Calculated properties

Formula & Space group & Case & Method & Remark & Eigenvalue of A(²⁹Si) closest to zero [MHz] & Intermediate-magnitude principal value of the ²⁹Si hyperfine tensor [MHz] & Largest-magnitude principal value of the ²⁹Si hyperfine tensor [MHz] \\
\hline
β-N4Si3 & P63/m & Mg-Ge pair (Mg_Si–Ge_Si), charge -1, spin 1/2, about Cs symmetry, nucleus: Si with 4 N at 1.72 to 1.73 Å, 1.73 Å from the atom with the most spin & HSE06 & the isotropic part lacks core polarization & 28.4 & 28.8 & 29.7 \\
sinoite (N2OSi2) & - & Al-Al pair (Al_Si–Al_Si), charge +1, spin 3/2, about C1 symmetry, nucleus: Si with 1 O at 1.61 Å and 3 N at 1.71 to 1.74 Å, 1.74 Å from the atom with the most spin, mean of 2 alike & HSE06 & the isotropic part lacks core polarization & 8.74 & 9.17 & 9.61 \\
4H-CSi & - & vanadium incorporated on the Si sublattice adjacent to Cl incorporated on the C sublattice, 4H polytype, charge +1, spin 3/2, on the quasi-cubic site of C and the quasi-cubic site of Si, about Cs symmetry, nucleus: Si with 4 C at 1.88 to 1.90 Å, 5.62 Å from the atom with the most spin & HSE06 & the isotropic part lacks core polarization & -27.6 & -27.6 & -29.6 \\
low quartz (O2Si) & - & Pb incorporated on the Si sublattice, charge -1, spin 1/2, about C1 symmetry, nucleus: Si with 4 O at 1.57 to 1.63 Å, 3.39 Å from the atom with the most spin & HSE06 & the isotropic part lacks core polarization & -12.3 & -12.5 & -16.3 \\
monoclinic HfO2 & P21/c & Si-Si pair (Si_Hf–Si_Hf), charge -1, spin 1/2, about C1 symmetry, nucleus: Si with 4 O at 1.66 to 1.72 Å, part of the defect, 3.97 Å from the atom with the most spin & HSE06 & this charge is never the stable one; the isotropic part lacks core polarization & -4.00 & -4.68 & -4.93 \\
beta-Ga2O3 & - & Si-Be pair (Si_Ga–Be_Ga), charge +1, spin 1/2, on the Ga site with 4 O at a mean 1.84 Å and the Ga site with 4 O at a mean 1.84 Å, about Cs symmetry, nucleus: Si with 4 O at 1.64 to 1.65 Å, part of the defect, 3.22 Å from the atom with the most spin & HSE06 & the isotropic part lacks core polarization & -0.18 & 1.25 & 1.26 \\
zincblende GeSi & - & F-B pair (F_i–B_Si), an ordered alloy, charge -1, spin 1/2, about C3v symmetry, nucleus: Si with 4 Ge at 2.40 to 2.41 Å, 5.97 Å from the atom with the most spin, mean of 6 alike & HSE06 & this charge is never the stable one; probably depends on the cell's size; the isotropic part lacks core polarization & -10.4 & -10.8 & -12.1 \\
HfSiO4 & I41/amd & B on Si's site next to P on Si's site, charge -1, spin 1/2, about C1 symmetry, nucleus: Si with 4 O at 1.62 to 1.63 Å, 5.49 Å from the atom with the most spin & HSE06 & this charge is never the stable one; the isotropic part lacks core polarization & -1.46 & -1.55 & -2.13 \\
Si-I & - & Cr-Au pair (Cr_i–Au_Si), charge -1, spin 2, about Cs symmetry, nucleus: Si with 3 Si at 2.34 to 2.36 Å, 1 Au at 2.48 Å and 1 Cr at 2.68 Å, 2.68 Å from the atom with the most spin, mean of 2 alike & HSE06 & sensitive to the k-mesh; the isotropic part lacks core polarization & 28.8 & 30.7 & 41.6 \\
baddeleyite (O2Zr) & - & Si-Nb pair (Si_Zr–Nb_Zr), charge 0, spin 1/2, about C1 symmetry, nucleus: Si with 4 O at 1.64 to 1.72 Å, part of the defect, 3.8 Å from the atom with the most spin & HSE06 & the isotropic part lacks core polarization & -2.84 & -3.01 & -4.11 \\
O4SiZr & I41/amd & La-La pair (La_Zr–La_Zr), charge -1, spin 1/2, about Cs symmetry, nucleus: Si with 4 O at 1.60 to 1.62 Å, 1.62 Å from the atom with the most spin & HSE06 & the isotropic part lacks core polarization & 23.4 & 24.7 & 25.3 \\